Simulation summary

WC predicts that CaTi2In2Ga2 [Imm2, orthorhombic] (remark: doubtful: it includes the strain energy of another functional's geometry) has an E_mix (ref. CaTi2Ga4 and CaTi2In4, both I4/mmm) of 31.42 meV per atom.